DFT results

Crystal, Space group, System, Method, Remark, Result
lithium titanium iridium silicide (LiTiIrSi), F-43m, "neutral Li vacancy (VLi), 64-atom cell, chemical potentials of the pure elements", HSE06, doubtful: it includes the strain energy of another functional's geometry, formation energy E_f 1.35 eV
intermetallic ZrAuGa, -, "(110)-oriented slab, approximately 13 Å thick", r2SCAN, -, E_vac − E_F 4.04 eV
Zr5In2Sn, I4/mcm, "Pb substituting for In, 1 in 8", HSE06, -, substitution energy -0.23 eV
intermetallic Ir3CuZn4 (100), I4/mmm, d_slab = 4.2 Å, SG4, doubtful: it includes the strain energy of another functional's geometry, surface energy per unit area 1.90 J/m²
ordered MoSe1.5Te0.5, C2/m, -, optB88-vdW, -, electron band mass 0.70 m₀
Li3BrI2 (010), Imm2, d_slab = 13.1 Å, HSE12s, -, calculated E_g^dir 5.383 eV
intermetallic Ti2Pt2In, P4/mbm, -, r2SCAN+SOC, -, mean atomic volume 17.1 Å3/atom
intermetallic Sr3Li2AuSn3, R32, -, PBEsol, doubtful: the cell and its end members may not have kept one structure, mixing enthalpy with respect to P-6m2 SrLiSn and P-6m2 SrAuSn 7.277 meV per atom
InGa5N2As4, Pm, "Se substituting for As (site 3 of 4), 1 in 8", HSE06, doubtful: it includes the strain energy of another functional's geometry, substitution energy -0.39 eV
barium gold oxide (BaAuO2), C2/m, -, r2SCAN, -, mean atomic volume 18.1 Å3/atom
Cd5OS4 (100), I-4m2, d_slab = 4.1 Å, PBEsol, "doubtful: the cells may differ in a second way, such as a distortion that only some of them made, so their differences needn't come from the stated change", surface energy per unit area 0.39 J/m²
intermetallic Nb3Au2, I4/mmm, "substitutional Co on the Au site (CoAu), 25% Co-doped", LDA, -, DOS within ~0.4 eV of E_F 0.898 states/eV per atom
yttrium scandium rhodium telluride (YScRh2Te2), P-4m2, -, AM05, -, mean atomic volume 21.2 Å3/atom
In4NP3, R3m, "substitutional Pb on the In site (PbIn) (site 6 of 8), 12.5% Pb-doped", r2SCAN, -, cell length a 4.044 Å; unit-cell parameter c 80.25 Å; volume change per atom 2.537 %
ZrMo3S5Te3, P3m1, "As substituting for S (site 4 of 5), 1 in 20", LDA, doubtful, total spin moment m_s of the cell 0.000 μB
Ta5Pd, P4/mmm, "(110) surface, 4.6 Å film", PBEsol, -, E_vac − E_F 4.66 eV
CdClI, P21/m, "sheet, 3 layers", r2SCAN+D3(BJ), -, cleaving energy 0.17 J/m²
InGa2As2Sb, I-4m2, "(100) surface, 6.3 Å film", HSE06, -, electron affinity χ 4.44 eV
CoRh3As4S4, R3, -, HSE06, -, mean atomic volume 15.5 Å3/atom
ordered MoS0.5Te1.5, C2/m, "2D sheet, N = 4 layers", HSE06, -, electron affinity χ 3.68 eV
calcium copper fluoride (CaCuF6), R-3, -, HSE06, -, DOS within ~0.4 eV of E_F 0.320 states/eV per atom; spin polarization P close to the Fermi level 100 %; maximum site-projected spin moment 0.876 μB
Mn3Sn, -, "(10-10) film, about 9 Å thick", HSE06, -, calculated E_gap 0.00 eV
strontium rhodium aluminum silicide (SrRhAl4Si2), P4/mmm, "substitutional Hg on the Al site (HgAl), on 1 of 16 sublattice sites", r2SCAN+SOC, -, substitution energy 0.98 eV
La6P5S (010), C2/m, d_slab = 12.6 Å, HSE03, -, DOS within ~0.2 eV of E_F 0.246 states/eV per atom
CsVSSe2 (100), P-1, d_slab = 10.9 Å, PBEsol, doubtful, E_vac − E_F 3.75 eV
intermetallic MoCo2 (10-10), P63/mmc, d_slab = 8.0 Å, PBEsol, doubtful, magnetic moment per atom 0.13 μ_B/atom
ordered Cd0.875Zn0.125S0.875Te0.125, R3m, "neutral Cd vacancy (VCd) (site 6 of 7), cell size N_atoms = 48", r2SCAN, -, average outward movement of the atoms coordinating the defect site -0.112 Å; maximum host-atom displacement 0.192 Å
palladium silver selenide (Pd2AgSe4), I41/amd, "substitutional In on the Ag site (InAg), on 1 of 4 sublattice sites", HSE06, -, substitution energy -0.45 eV
intermetallic Ag3Cu2Al3, P3m1, "neutral Al vacancy (VAl) (next to 6 Ag and 6 Al), cell size N_atoms = 32", r2SCAN, -, DOS within ~0.4 eV of E_F 0.287 states/eV per atom
calcium lead telluride (Ca4PbTe5), I4/mmm, "(100) surface plane, d_slab = 4.5 Å", r2SCAN, -, electron affinity χ 2.95 eV
intermetallic BaCaPb (101), P4/nmm, d_slab = 17.8 Å, r2SCAN+rVV10, -, electron affinity χ 3.83 eV
BaCaSbBr, R-3m, "neutral Ca vacancy (VCa), cell size N_atoms = 32", HSE06, -, calculated largest E_g near the Fermi energy 1.637 eV; calculated E_LUMO − E_HOMO 0.245 eV; total spin moment m_s of the cell 2 μB; maximum site-projected spin moment 0.329 μB